Calculated properties

compound & system & functional & remark & shortest F–Zn bond length [Å] & max. F-Zn bond distance [Å] \\
\hline
wurtzite ZnO(10$\bar{1}$0) face after fluorination to 11.9 F atoms per nm² & surface F atom (bonded to 3 Zn; 1.2 Å below the adsorbate-free surface's top heavy atom) beside reacted ClF3 (split into ClF2 (on O and Zn) and F (on Zn)), coverage = 0.75/nm2 & r2SCAN+rVV10 & the surface is metastable, as it has a lower form; other products may be lower & 1.90 & 2.17 \\